{"formula": "ordered ZnS0.2Se0.4Te0.4(100) surface", "sg": "I-4m2", "case": "d_slab = 8.2 Å", "xc": "r2SCAN+D4", "surface energy [J/m2]": 0.5}
{"formula": "Ti4SnC2P(11-20) surface", "sg": "P-6m2", "case": "d_slab = 4.7 Å", "xc": "r2SCAN+D3(BJ)-ATM", "surface energy [J/m2]": 2.5}
{"formula": "Ta2Co3Cu3(010) surface", "sg": "Cm", "case": "d_slab = 7.2 Å", "xc": "r2SCAN", "remark": "doubtful: it includes the strain energy of another functional's geometry", "surface energy [J/m2]": 2.5}
{"formula": "Cs2HgSnTe4(100) surface", "sg": "I-42m", "case": "d_slab = 9.0 Å", "xc": "PBEsol", "surface energy [J/m2]": 0.2}
{"formula": "Mg2GeSe4(101) surface", "sg": "I-42m", "case": "d_slab = 15.7 Å", "xc": "PET-OMat-S (machine-learned potential)", "surface energy [J/m2]": 0.3}
{"formula": "Ta3Pd(100) surface", "sg": "Cmmm", "case": "d_slab = 6.9 Å", "xc": "r2SCAN+SOC", "surface energy [J/m2]": 2.8}
{"formula": "NbW2Si6(110) surface", "sg": "I4/mmm", "case": "d_slab = 4.5 Å", "xc": "r2SCAN", "surface energy [J/m2]": 2.2}
{"formula": "ordered In0.6Al0.4P0.8Sb0.2(11-20) surface", "sg": "R3m", "case": "d_slab = 6.2 Å", "xc": "PBEsol", "surface energy [J/m2]": 0.7}
{"formula": "Nb3Ir4Zn", "sg": "P4/mmm", "case": "(110) surface, 10.1 Å film", "xc": "HSE06", "remark": "doubtful: it includes the strain energy of another functional's geometry", "surface energy [J/m2]": 2.7}
{"formula": "Pb3SnS4(10-10) surface", "sg": "R-3m", "case": "d_slab = 4.8 Å", "xc": "HSE06", "surface energy [J/m2]": 0.2}
{"formula": "In2TeS4(100) surface", "sg": "I4/m", "case": "d_slab = 14.5 Å", "xc": "r2SCAN", "surface energy [J/m2]": 0.2}
{"formula": "PtSn2(010) surface", "sg": "P2_1/c", "case": "d_slab = 13.1 Å", "xc": "HISS", "remark": "doubtful: it includes the strain energy of another functional's geometry", "surface energy [J/m2]": 0.9}
{"formula": "AgCuAl", "sg": "P21/m", "case": "(010) surface, 6.6 Å film", "xc": "MACE-MPA-0 (machine-learned potential)", "surface energy [J/m2]": 0.8}
{"formula": "TiW2Mn(100) surface", "sg": "P4/nmm", "case": "d_slab = 6.5 Å", "xc": "MACE-MPA-0 (machine-learned potential)", "surface energy [J/m2]": 2.7}
{"formula": "Au2AgZn4(0001) surface", "sg": "R-3m", "case": "d_slab = 13.8 Å", "xc": "r2SCAN", "surface energy [J/m2]": 0.9}
{"formula": "Fe4CoAl2", "sg": "R-3m", "case": "(0001) surface, 5.8 Å film", "xc": "HISS", "remark": "doubtful: it includes the strain energy of another functional's geometry", "surface energy [J/m2]": 2.2}